DFT results

| Formula | Space group | Case | Functional | CO adsorption energy (HSE06+D4) [eV] |
|---|---|---|---|---|
| CuGeSiP3(0 1 0) slab | Cm, no. 8 | - | the study of adsorption in HSE06+D4 (starting from r2SCAN's structures) | -0.62 |
| β-magnesium molybdate(0 0 1) slab | - | slab: large | the study of adsorption in HSE06+D4 (starting from r2SCAN's structures) | -0.63 |
| GaCa3As3(1 0 0) slab | Pnma, no. 62 | - | the study of adsorption in HSE06+D4 (starting from r2SCAN's structures) | -0.57 |
| Sn6SiO8 | F-43m | (110) surface | the study of adsorption in HSE06+D4 (starting from r2SCAN's structures) | -0.20 |
| InRu4Hf3(0001) slab | R-3m, no. 166 | - | the study of adsorption in HSE06+D4 (starting from r2SCAN's structures) | -2.58 |
| ScBiTe3(11-20) slab | R3m, no. 160 | - | the study of adsorption in HSE06+D4 (starting from r2SCAN+rVV10's structures) | -0.84 |
| Pd(OAc)2 (PdH6C4O4) | P2_1/m, no. 11 | (0 0 1) slab | the study of adsorption in HSE06+D4 (starting from r2SCAN+rVV10's structures) | -0.17 |
| La2SnSe5 | Pbam | (100) surface | the study of adsorption in HSE06+D4 (starting from r2SCAN+rVV10's structures) | -0.49 |
| chalcopyrite SnMgP2(1 1 0) slab | - | - | the study of adsorption in HSE06+D4 (starting from r2SCAN+rVV10's structures) | -0.76 |
| CuLiCl4(0 0 1) slab | P2_1/c, no. 14 | - | the study of adsorption in HSE06+D4 (starting from r2SCAN+rVV10's structures) | -0.09 |
| SnGe2O6 | C2/c | (110) surface, slab: large | the study of adsorption in HSE06+D4 (starting from r2SCAN's structures) | -1.32 |
| Ni3BaAs2(0 1 0) slab | C2/m, no. 12 | - | the study of adsorption in HSE06+D4 (starting from r2SCAN's structures) | -2.058 |
| SnSrO2(0 0 1) slab | Pmmn, no. 59 | - | the study of adsorption in HSE06+D4 (starting from r2SCAN+rVV10's structures) | -0.26 |
| zinc-blende indium(III) phosphide(1 1 0) slab | F-43m, no. 216 | - | the study of adsorption in HSE06+D4 (starting from r2SCAN's structures) | -0.35 |
| Na2AgF4 | P21/c | (10-2) surface | the study of adsorption in HSE06+D4 (starting from r2SCAN's structures) | -0.20 |
| Ag3BaF6(0 2 1) slab | Cmmm, no. 65 | - | the study of adsorption in HSE06+D4 (starting from r2SCAN's structures) | -0.24 |